First-principles data

HSE06 on r²SCAN geometries predicts that P-substituted Si3Ge (P-4m2 host, 6.25% P occupancy of the Ge sites, 7.5×10²⁰ dopants per cm³) (ordered alloy, periodic array of neutral dopants, at the undoped r2SCAN lattice, no spin-orbit coupling) (remark: not checked against measurements; the sampled k-points may miss some valleys) has a penetration of the Fermi level into the conduction band of 0.420 eV.